DFT results

When chalcopyrite AgInS2 (I-42d) (temperature: 600, bands: hse06, doping: 19) is calculated with r²SCAN's bands fitted to HSE06's (with spin-orbit coupling), the band gap of the bands used, in HSE06 with spin-orbit coupling, negative for an overlap is 1.49 eV.

We ran r²SCAN's bands fitted to HSE06's (with spin-orbit coupling) on rhombohedral ordered Hg₀.₂Cd₀.₈S (R3m) and found that its band gap of the bands used, in HSE06 with spin-orbit coupling, negative for an overlap is 1.51 eV.

When Sb2TeSe2 (R-3m) (temperature: 300, bands: hse06, doping: 19) is calculated with r²SCAN's bands fitted to HSE06's (with spin-orbit coupling), the band gap of the bands used, in HSE06 with spin-orbit coupling, negative for an overlap is 0.51 eV.

We ran r²SCAN's bands fitted to HSE06's (with spin-orbit coupling) on hexagonal AlS (P6₃/mmc) (temperature: 600, bands: hse06, doping: 19) and found that its band gap of the bands used, in HSE06 with spin-orbit coupling, negative for an overlap is 2.10 eV.

When zinc-blende Ge₀.₅Si₀.₅ is calculated with r²SCAN's bands fitted to HSE06's (with spin-orbit coupling), the band gap of the bands used, in HSE06 with spin-orbit coupling, negative for an overlap is 1.04 eV.

When rhombohedral ZnAlAsS (R3m) (temperature: 900, bands: hse06, doping: 20) is calculated with r²SCAN's bands fitted to HSE06's (with spin-orbit coupling), the band gap of the bands used, in HSE06 with spin-orbit coupling, negative for an overlap is 2.17 eV.

We ran r²SCAN's bands fitted to HSE06's (with spin-orbit coupling) on CaBi2Te4 (R-3m) (temperature: 600, bands: hse06, doping: 21) and found that its band gap of the bands used, in HSE06 with spin-orbit coupling, negative for an overlap is 0.12 eV.

We ran r²SCAN's bands fitted to HSE06's (with spin-orbit coupling) on WO3 (P4/nmm) and found that its band gap of the bands used, in HSE06 with spin-orbit coupling, negative for an overlap is 1.69 eV.

When tetragonal ZnBeSe₂ (I4̄2d) (temperature: 900, bands: hse06, doping: 19) is calculated with r²SCAN's bands fitted to HSE06's (with spin-orbit coupling), the band gap of the bands used, in HSE06 with spin-orbit coupling, negative for an overlap is 3.44 eV.

We ran r²SCAN's bands fitted to HSE06's (with spin-orbit coupling) on ZnGa2GeN4 (I-42m) (temperature: 600, bands: hse06, doping: 19) and found that its band gap of the bands used, in HSE06 with spin-orbit coupling, negative for an overlap is 3.00 eV.

We ran r²SCAN's bands fitted to HSE06's (with spin-orbit coupling) on InGa2Te3 (C2/m) (temperature: 900, bands: hse06, doping: 19) and found that its band gap of the bands used, in HSE06 with spin-orbit coupling, negative for an overlap is 1.67 eV.

When CuAlTe2 (I-42d) (temperature: 600, bands: hse06, doping: 19) is calculated with r²SCAN's bands fitted to HSE06's (with spin-orbit coupling), the band gap of the bands used, in HSE06 with spin-orbit coupling, negative for an overlap is 2.07 eV.

We ran r²SCAN's bands fitted to HSE06's (with spin-orbit coupling) on Sb2Te2S (R-3m) (temperature: 600, bands: hse06, doping: 19) and found that its band gap of the bands used, in HSE06 with spin-orbit coupling, negative for an overlap is 0.27 eV.

We ran r²SCAN's bands fitted to HSE06's (with spin-orbit coupling) on orthorhombic In₂Te₂S (Imm2) (temperature: 600, bands: hse06, doping: 19) and found that its band gap of the bands used, in HSE06 with spin-orbit coupling, negative for an overlap is 1.63 eV.

We ran r²SCAN's bands fitted to HSE06's (with spin-orbit coupling) on monoclinic Cd₂Sn₂AsP₃ (C2) (temperature: 900, bands: hse06, doping: 19) and found that its band gap of the bands used, in HSE06 with spin-orbit coupling, negative for an overlap is 0.95 eV.

We ran r²SCAN's bands fitted to HSE06's (with spin-orbit coupling) on orthorhombic CdBe₂Se₃ (Cmc2₁) (temperature: 900, bands: hse06, doping: 20) and found that its band gap of the bands used, in HSE06 with spin-orbit coupling, negative for an overlap is 3.29 eV.